Computed values

TaFePtPd in I4̄m2 (+1% equibiaxial strain in (001)) was studied in PBEsol, where its D(E) averaged from about 0.2 eV below to about 0.2 eV above E_F equals 1.085 states/eV per atom, its average Fermi velocity equals 2.540 10⁵ m/s, its DOS spin polarization near E_F equals -67.43 %, its largest single-site spin moment (m_max) equals 2.022 Bohr magnetons, its E(ε) − E(0) equals 2.409 meV/atom and its average in-plane stress (σ_xx + σ_yy)/2 (tensile > 0) equals 2.793 GPa.
Within HSE06, NiAu₃ in P4/mmm (-3% equibiaxial strain in (001)) is found to have a D(E) averaged from about 0.2 eV below to about 0.2 eV above E_F of 0.362 states/eV per atom, an average Fermi velocity of 7.210 10⁵ m/s, an E(ε) − E(0) of 5.141 meV/atom and an average in-plane stress (σ_xx + σ_yy)/2 (tensile > 0) of -1.997 GPa.
Hf₄MoPd in P4/mmm (lattice parameters set to Ti₄MoPd values) was studied in LDA, where its D(E) averaged from about 0.2 eV below to about 0.2 eV above E_F equals 0.902 states/eV per atom.
CaMgSi in P6₃mc was studied in HSE06, where its D(E) averaged from about 0.2 eV below to about 0.2 eV above E_F equals 0.043 states/eV per atom.
Within rSCAN, InGa₂AsSb₂ in P3m1 is found to have a D(E) averaged from about 0.2 eV below to about 0.2 eV above E_F of 0.054 states/eV per atom.
Within rSCAN, CdBi₄Sb₄Se in R3m (lattice parameters set to CdIn₄Sb₄Se values) is found to have a D(E) averaged from about 0.2 eV below to about 0.2 eV above E_F of 0.509 states/eV per atom.
In₃N₂ in R3̄m was studied in r²SCAN+D3(BJ), where its D(E) averaged from about 0.2 eV below to about 0.2 eV above E_F equals 0.121 states/eV per atom.
GaAl₃N₂Sb₂ in P4̄m2 was studied in PBEsol, where its D(E) averaged from about 0.2 eV below to about 0.2 eV above E_F equals 0.220 states/eV per atom.